With MACE-MPA-0 (machine-learned potential), we obtain for SnSiO4 [C2] an atomic volume of 18.6 Å³ per atom. With SevenNet-l3i5 (machine-learned potential), we obtain for rutile SnO2 (+2% biaxial strain in the (001) plane, other dimensions held) a total energy per atom referenced to zero strain of 10.32 meV/atom and a mean biaxial stress (tension positive) of 6.190 GPa. Calculations on NaNbO3 [R3m] with B3LYP yield a calculated band gap of 4.10 eV. When NaNbO3 (orthorhombic perovskite, Pbcm) is measured, the band gap is 3.45 eV. With GGA-PBEsol, we obtain for BeGeCTe [I212121] (-1.6% uniaxial strain along [100]) (remark: doubtful) a N(E) within ~0.2 eV of EF of 0.165 states/eV per atom. With GGA-PBE, we obtain for Nb3Co3B [Fd-3m] an atomic volume of 13.4 Å³ per atom. Calculations on Ta2S5 [P2/m] (at 3 GPa) with MACE-MPA-0 (machine-learned potential) yield an atomic volume of 23.7 Å³ per atom. Calculations on ordered Ge0.8Si0.2 [Imma] with PET-MAD-S 1.6 (machine-learned potential) yield an atomic volume of 22.3 Å³ per atom. With MACE-MPA-0 (machine-learned potential), we obtain for NiAuSn8 [C222] a formation energy per atom of -0.09 eV/atom. With HSE06@PBE, we obtain for GaAlAsSb [R3m] a calculated band gap of 0.86 eV. Calculations on NiZnPb2 [P-3m1] with TPSS yield an electronic density of states at the Fermi level N(EF) of 0.393 states/eV per atom. With GGA-PBE, we obtain for Mo2Ga [P63/mmc] a lowest ω_opt(Γ) (< 0 if imaginary) of -77.09 cm⁻¹. Calculations on KFeSe2O8 [P321] with PBE+U yield a magnetic moment per atom of 0.42 μB per atom.